Compound  Symmetry  System  Functional  D(E) averaged from about 0.2 eV below to about 0.2 eV above E_F [states/eV per atom]
La3GeN  No. 221  -  DFT (r2SCAN)  0.620
Y3Ru2Zn4  No. 12  -  DFT (r2SCAN)  0.568
Ru2PtAl3  No. 123  at 10 GPa  DFT-PBEsol  0.467
Sc2SbS  Pmmn  -  hybrid DFT (HSE06)  0.388